Simulation summary

According to transition-state theory on optB88-vdW//r²SCAN+rVV10, the reaction [C6H7N]* + HfCl4 → [C6H7N]·HfCl4 at a full inhibitor layer of aniline (bound by aniline → aniline*; 3.3 per nm²) on fluorine-functionalized amorphous HfO2 at a coverage of 6.7 F/nm² (1.19 nm² cell, gas at 10 Pa) (remark: not checked against measurements; an unconfirmed saddle; one patch of a glass that a learned potential made; the slab has a lower form; with estimated vibrations) has a log10 of the net rate per site in s⁻¹, ignoring competing reactions (150 °C) of -5.8, a log10 of the net rate per site in s⁻¹, ignoring competing reactions (250 °C) of -3.7 and a log10 of the net rate per site in s⁻¹, ignoring competing reactions (350 °C) of -2.2.

According to transition-state theory on optB88-vdW//r²SCAN+rVV10, the reaction O-H* + Cu(dmap)2 → O-Cu(dmap)* + Hdmap (Cu(dmap)2 = bis(1-dimethylamino-2-propoxo)copper) at a full inhibitor layer of (dimethylamino)trimethylsilane (bound by SiMe3(NMe2) + H* → SiC3H9* + C2H7N; 2.8 per nm²) on amorphous SiO2 surface with an OH density of 4.1 nm⁻² (1.45 nm² cell, gas at 10 Pa) (remark: not checked against measurements; crowded by its periodic images; one patch of a glass that a learned potential made; the slab has a lower form; with estimated vibrations) has a log10 of the net rate per site in s⁻¹, ignoring competing reactions (150 °C) of -17.1, a log10 of the net rate per site in s⁻¹, ignoring competing reactions (250 °C) of -14.8 and a log10 of the net rate per site in s⁻¹, ignoring competing reactions (350 °C) of -13.3.